Computed values

## MnV2O5 (manganese vanadium oxide) (Cmcm)
HSE06 results
calculated Eg^dir: 3.60 eV
D_calc: 3.73 g/cm3
E_hull (compound itself excluded from the hull): -26 meV per atom